Ag2MnS3SeSi (space group Cm) was studied in DFT-LDA, where its E_f equals -0.3 eV per atom.